First-principles data

Co1 Ni1 Si4 [P4/mmm] by revPBE → density of electronic states g(E) within roughly 0.4 eV on either side of the Fermi level 0.192 states/eV per atom
Pt2 Te3 [C2/m] by PBE+D3(BJ) → density of electronic states g(E) within roughly 0.4 eV on either side of the Fermi level 0.316 states/eV per atom
D023 hafnium trialuminide, Sc atom occupying a Hf lattice site, 1 of 10 replaced by DFT (PBEsol) → density of electronic states g(E) within roughly 0.4 eV on either side of the Fermi level 0.285 states/eV per atom
WMoN2 [P3m1] by DFT (PBEsol) → density of electronic states g(E) within roughly 0.4 eV on either side of the Fermi level 0.393 states/eV per atom
Nb4S3Se4Te [Cm] by r2SCAN+rVV10 → density of electronic states g(E) within roughly 0.4 eV on either side of the Fermi level 0.646 states/eV per atom
Al6 Nb1 W1 [P4/mmm], neutral antisite Nb on the Al sublattice (next to 8 Al, 2 Nb and 2 W), calculated in a cell of 32 atoms by r2SCAN meta-GGA → density of electronic states g(E) within roughly 0.4 eV on either side of the Fermi level 0.364 states/eV per atom
C1 N1 Nb1 Ta1 [Pmm2], P atom occupying a N lattice site (next to 2 Nb and 4 Ta), 12.5% P substitution by r2SCAN meta-GGA → density of electronic states g(E) within roughly 0.4 eV on either side of the Fermi level 0.319 states/eV per atom
TiVO4 [Cmmm], neutral V-on-Ti antisite, 24-atom cell by r2SCAN meta-GGA → density of electronic states g(E) within roughly 0.4 eV on either side of the Fermi level 0.392 states/eV per atom, spin polarisation in the vicinity of the Fermi level 99.35 %, total spin moment ms of the cell 5 μB, maximum spin magnetic moment on a single atom 0.852 μB
C1 N1 Ta2 [P3m1], -3% biaxial strain in the (0001) plane by DFT (PBE) → density of electronic states g(E) within roughly 0.4 eV on either side of the Fermi level 0.521 states/eV per atom
ordered Hf0.8Ti0.2N [C2/m], neutral vacancy on the Hf sublattice (site 2 of 2), calculated in a cell of 30 atoms by SCAN → density of electronic states g(E) within roughly 0.4 eV on either side of the Fermi level 0.240 states/eV per atom
Mo2 P4 Ta1 W1 [Pmm2], B atom occupying a P lattice site (next to 2 Mo and 4 Ta), 6.25% B substitution by r2SCAN meta-GGA → density of electronic states g(E) within roughly 0.4 eV on either side of the Fermi level 0.349 states/eV per atom
TaNb3AsP3 [Pmm2], neutral Ta-on-Nb antisite (next to 2 As and 4 P), 32-atom cell by r2SCAN meta-GGA → density of electronic states g(E) within roughly 0.4 eV on either side of the Fermi level 0.209 states/eV per atom